formula & symmetry & case & functional & remark & result \\
\hline
Mo3Se4Te2 & P-6m2 & - & DFT (LDA) & doubtful: it includes the strain energy of another functional's geometry & formation energy -0.5 eV per atom \\
Co2AuSn4 & R-3m & at 10 GPa & DFT-r2SCAN & - & lattice constant a 4.053 Å; lattice constant c 26.53 Å; density 10.43 g/cm³; mean distance to the nearest neighbour 2.556 Å; shortest distance from Sn to its first shell of neighbours 2.524 Å; longest distance from Sn to its first shell of neighbours 3.112 Å \\